First-principles data

| Crystal | Symmetry | Functional | Remark | Alloy formation enthalpy from the R-3m parent compounds KRbSn2O3 and KRbSn2S3 [meV per atom] |
|---|---|---|---|---|
| monoclinic KRbSn2SO2 | C2/m | MACE-MPA-0 (machine-learned potential) | doubtful: the cell and its end members may not have kept one structure | 17.85 |